{"compound": "ordered Mg0.2Zn0.8Se", "space_group": "P3m1, no. 156", "method": "r²SCAN", "remark": "without LO-TO splitting", "top zone-centre optical mode [cm^-1]": 340}